First-principles data

Calculations on near-interfacial H_i defect in an a-Al$_{2}$O$_{3}$/a-SiO$_{2}$ stack (amorphous SiO$_{2}$ layer, 3.6 Å away from interface 1, bonded to 1 oxygen when the charge is +1 and to 1 silicon when it is -1) with r2SCAN meta-GGA (remark: one site in one model; its depth differs with its charge; the same calculation in HSE06 missed its lab check) yield a thermodynamic charge-state transition energy (+1/-1) measured from the valence band top of amorphous Al$_{2}$O$_{3}$ of 2.97 eV.

With HSE06 hybrid DFT, we obtain for Si_C near the 4H-SiC(0001)/Al$_{2}$O$_{3}$ interface (in 4H-SiC at 0.5 Å from interface 2, the C-face (000$\bar{1}$) side contacting Al$_{2}$O$_{3}$, (1O, 3Si)-coordinated site) (remark: one site in one model; a metastable level; involves a charge that breaks a bond of the interface's own; not converged with the cell's size; this method missed its lab check) a thermodynamic charge-state transition energy (-1/-2) measured from the valence band top of amorphous Al$_{2}$O$_{3}$ of 3.71 eV and an E$_{c}$ − E(-1/-2), amorphous Al$_{2}$O$_{3}$ of 1.73 eV.